optB88-vdW//rev-vdW-DF2 predicts that the reaction ScCp2Cl* → ScCp2* + Cl* on Al/Sc-terminated Al3Sc(111) precovered with 10.3 Sc per nm² (A = 2.03 nm²) (remark: the same calculation in rev-vdW-DF2 missed its lab check on clean surfaces' barriers; the program warned about an electronic state; an adsorbed state may be short-lived; it may split as it lands) has an activation barrier from the adsorbed reactant of 0.14 eV.

r2SCAN ΔSCF on r2SCAN+rVV10 geometries gives a C atom (in C10H10LaO3; bonded to H, 2 C and La; C-C 1.41 to 1.42 Å, C-La 2.83 Å; one of 5 alike) of the adsorbed product of the step O-La(C5H5)2* + O3 → O-La(C5H5)(C5H5O3)* (earlier: LaCp3 binds at O-H and loses Cp as CpH) on (101) surface of α-cristobalite SiO$_{2}$ with a single-silanol density of 4.9 nm⁻² (adsorption density 0.61 nm⁻²) (remark: not checked against measurements; the product may have lower forms) a core-level C 1s binding-energy shift (relative to C bonded to H, 2 C and La in gaseous LaCp3) of -0.37 eV, an initial-state part of the C 1s shift (relative to C bonded to H, 2 C and La in gaseous LaCp3) of 0.15 eV and a final-state (screening) part of the C 1s shift (relative to C bonded to H, 2 C and La in gaseous LaCp3) of -0.52 eV.

harmonic transition-state theory on r2SCAN+rVV10//rev-vdW-DF2 gives bond cleavage in adsorbed SiBr$_{2}$Cl yielding SiBr$_{2}$* + Cl* on the Mo/Si termination of tetragonal MoSi$_{2}$(110) (remark: the same calculation in rev-vdW-DF2 missed its lab check on barriers; the saddle has no imaginary mode on a rigid slab) a log10 of the forward rate constant in s⁻¹ (200 °C) of 8.9, a log10 of the forward rate constant in s⁻¹ (300 °C) of 9.5, a log10 of the forward rate constant in s⁻¹ (400 °C) of 10.0 and a log10 of the backward rate constant in s⁻¹ (300 °C, per site at unit coverages) of 7.4.

RPBE at r2SCAN's lattice gives the V$_{\mathrm{As}}$-H$_{\mathrm{i}}$ complex in cubic boron arsenide (charge +1, C3v symmetry, local vibrational mode: the 2nd highest of 3 found about its light atoms, a bend or wag of H across its bond to B, 2-fold degenerate) a harmonic wavenumber (64-site cell, one k-point) of 819 cm-1.

HISS predicts that C on Si's site with added H near the interface of Si4O5N2 on Si(001) (3.5 Å into the Si from interface 1) (remark: one site in one model; shallow levels aren't counted) has a stable charge with the Fermi level at the VBM of Si of 1 e and a stable charge with the Fermi level at the CBM of Si of -1 e.

r2SCAN meta-GGA gives an interstitial hydrogen atom paired with a substitutional sulfur atom on the molybdenum site in molybdenum [No. 229] (supercell with 108 lattice sites) (remark: not checked against measurements; only an order of magnitude, with no vibrational entropy) a log10 of the equilibrium pairing constant (the pairs' concentration over the product of the lone atoms', all per host atom, in dilute solution at 100 °C) of 6.1 and a log10 of the equilibrium pairing constant (the pairs' concentration over the product of the lone atoms', all per host atom, in dilute solution at 400 °C) of 3.3.

r2SCAN molecular dynamics gives the recoil ejection of Si from the surface of bare C54-TiSi2(001) (kick along the outward normal to the Si atom, which has 4 Si-Ti and 3 Si-Si bonds to the surface and is outermost, 1.57 nm² cell at 0 K) (remark: not checked against measurements) an outward kinetic energy left to the Si once it has escaped (estimated after a recoil of 5.949 eV) of 0.07 eV and an outward kinetic energy left to the Si once it has escaped (estimated after a recoil of 7.888 eV) of 2.24 eV.

RPBE//r2SCAN+rVV10 gives the etch step (*N)SiF3 + HF(g) + H2O(g) → *NH + H2O(g) + SiF4(g) (HF breaking the last Si-N back bond, with H2O as the proton's relay; once the site has reacted with 2 HF) on β-Si$_{3}$N$_{4}$(0001) with surface group densities of 6.0 nm⁻² for OH and 6.0 nm⁻² for NH (in-plane cell area of 1.50 nm²) (remark: r2SCAN+rVV10 missed its lab check on barriers; the adsorbed state has already changed a bond; the reference surface relaxed to a lower form; the surface is metastable, as it has a lower form) an activation barrier (from the adsorbed state) of 1.61 eV.